DFT results

- trigonal GePb2C2Sn [P3m1]: DFT-PBEsol lowest zone-center optical phonon frequency (negative if imaginary) 30.68 cm^-1
- Ti2SiGeO8 [I-4m2]: HISS lowest zone-center optical phonon frequency (negative if imaginary) 116.8 cm^-1
- orthorhombic SrMg2Zr2O7 [Imm2]: rigid-ion Morse (force field) (remark: doubtful) lowest zone-center optical phonon frequency (negative if imaginary) 82.28 cm^-1
- MnPdNi4 [F-43m]: DFT-PBEsol lowest zone-center optical phonon frequency (negative if imaginary) 75.99 cm^-1
- orthorhombic Ti5Au [Cmmm]: DFT-PBEsol lowest zone-center optical phonon frequency (negative if imaginary) 90.35 cm^-1
- hexagonal YTlSe2 [P63/mmc], +2% (0001) biaxial strain: DFT-PBEsol lowest zone-center optical phonon frequency (negative if imaginary) 35.09 cm^-1, mean electronic dielectric constant ε_∞ 8.379, n_∞ (orientational average) 2.895, optical anisotropy Δn (n_e − n_o) 0.117
- tetragonal MoCuAl4 [P4/mmm]: EAM (force field) (remark: doubtful: it relaxed to a cell whose proportions differ from the given one's by over 8%) lowest zone-center optical phonon frequency (negative if imaginary) 76.69 cm^-1
- monoclinic AgBS2 [C2/c], -3% (001) biaxial strain: rVV10 lowest zone-center optical phonon frequency (negative if imaginary) 46.88 cm^-1
- In3BN2P2 [P-4m2], +1.5% biaxial strain in the (001) plane, other dimensions held: PET-OMAD-S (machine-learned potential) lowest zone-center optical phonon frequency (negative if imaginary) 74.33 cm^-1
- cubic VPt3 [Pm-3m]: CHGNet 0.3.0 (machine-learned potential) lowest zone-center optical phonon frequency (negative if imaginary) 52.31 cm^-1
- diamond (C), shear strain of +4.5% between the [110] and [001] directions: DFT-PBEsol lowest zone-center optical phonon frequency (negative if imaginary) 1247 cm^-1, lattice thermal conductivity (κ_xx + κ_yy + κ_zz)/3 at 300 K 2227 W m-1 K-1, average κ_L at 300 K (isotopically pure) 3064 W m-1 K-1 [lab value: unstrained C (diamond, Fd-3m): thermal conductivity 19.5 W/(cm K), or 1950 W/(m K) (300 K)]
- HgZn3S2Se2 [P3m1]: DFT-r2SCAN lowest zone-center optical phonon frequency (negative if imaginary) 26.82 cm^-1, lattice thermal conductivity κ_⊥ (normal to c) at 300 K 3.182 W m-1 K-1